Calculated properties

We ran r2SCAN+rVV10 on an I atom (bonded to Ga of the surface) of reacted SiH2I2 (split into H2ISi (on As) and I (on Ga)) on pristine GaAs(110) (surface coverage 0.74 nm⁻²) (remark: other products may be lower) and found that its bond length between adsorbate I and surface Ga is 2.55 Å and its vertical distance above the highest heavy atom of the adsorbate-free surface is 2.0 Å.